Computed values

At the TM level, W_Sc in Sc2NbSi2 (P4/mbm, No. 127) (1/12 substitution) (remark: doubtful: it includes the strain energy of another functional's geometry) shows an energy of substitution of 0.80 eV.
At the r2SCAN level, Be substituting for Al (site 2 of 3) in Ga5Al3As8 (R3m) (1 in 9) (remark: doubtful) shows an energy of substitution of 1.30 eV.
At the PET-OMAD-S (machine-learned potential) level, Ti_V in Cd2InVAs4 (I-4, No. 82) (1/4 substitution) shows an energy of substitution of -0.80 eV.
At the PET-OMat-S (machine-learned potential) level, Mo_W in Nb6WRh (Pm-3, No. 200) (1/4 substitution) shows an energy of substitution of -0.07 eV.
At the SevenNet-l3i5 (machine-learned potential) level, Al substituting for Fe in WFe2Ni (P4/mmm) (1 in 16) shows an energy of substitution of -0.32 eV.
At the PET-OMat-S (machine-learned potential) level, Ge_P in RbZnP (P-6m2, No. 187) (1/12 substitution) shows an energy of substitution of 1.66 eV.
At the PBEsol level, Zn_Al (site 2 of 2) in D022 VAl3 (1/27 substitution) shows an energy of substitution of 0.29 eV.
According to MS1, Cd substituting for Sb in famatinite Cu3SbS4 (I-42m) (1 in 4) (remark: doubtful: it includes the strain energy of another functional's geometry) has an energy of substitution of -0.25 eV.
At the PBEsol level, Ni substituting for Ti in TiAl2 (I41/amd) (1 in 8) shows an energy of substitution of 0.90 eV.
At the MS0 level, Ge_Co in Mn2CoAl (F-43m, No. 216) (1/8 substitution) (remark: doubtful: it includes the strain energy of another functional's geometry) shows an energy of substitution of 0.96 eV.
According to r2SCAN+D4, Cl_S in Zn5SSe3Te (R3m, No. 160) (1/4 substitution) (remark: doubtful) has an energy of substitution of 1.60 eV.
At the r2SCAN level, Mo_Co in C15 TiCo2 (1/16 substitution) shows an energy of substitution of 0.41 eV.
At the PBEsol level, Sn_Sb in Ti4AuSbN2 (P-6m2, No. 187) (1/4 substitution) shows an energy of substitution of -0.31 eV.
At the PBEsol level, As_Te in Cd2HgSe2Te (Imm2, No. 44) (1/5 substitution) shows an energy of substitution of 1.22 eV.
According to r2SCAN+D3(BJ), In_Sn in WSnS2Se2 (P-6m2, No. 187) (1/4 substitution) has an energy of substitution of -0.50 eV.
At the PET-OMat-S (machine-learned potential) level, Cd_Hg in montroydite (HgO) (Pnma, No. 62) (1/16 substitution) (remark: doubtful: it includes the strain energy of another functional's geometry) shows an energy of substitution of -1.12 eV.
At the PBEsol level, Cl substituting for Se (site 2 of 3) in Pb3SnSSe3 (Pmm2) (1 in 12) (remark: doubtful) shows an energy of substitution of -0.45 eV.
At the r2SCAN level, Se_Te in TeO2 (C2/c, No. 15) (1/8 substitution) (remark: doubtful: it includes the strain energy of another functional's geometry) shows an energy of substitution of 1.35 eV.
At the r2SCAN+rVV10 level, S substituting for O (next to 2 B) in Ca2B2SiO7 (P-421m) (1 in 28) shows an energy of substitution of 6.53 eV.
According to r2SCAN+D3(BJ)-ATM, Ge_As in InAl2P2As (P63mc, No. 186) (1/8 substitution) has an energy of substitution of 1.37 eV.
At the PET-OMAD-S (machine-learned potential) level, Mo substituting for Mg in MgBi2O6 (P42/mnm) (1 in 4) shows an energy of substitution of -0.99 eV.
According to r2SCAN+rVV10, Ag_Ni in ilmenite NiTiO3 (1/8 substitution) (remark: not the ground state; doubtful: it includes the strain energy of another functional's geometry) has an energy of substitution of 3.29 eV.
According to HSE06, I_Se in Cu3SbSe4 (P-43m, No. 215) (1/16 substitution) has an energy of substitution of 0.30 eV.
At the optB88-vdW level, Al_Cd (site 3 of 3) in CdHgTe2 (P3m1, No. 156) (1/9 substitution) (remark: doubtful: it includes the strain energy of another functional's geometry) shows an energy of substitution of 0.10 eV.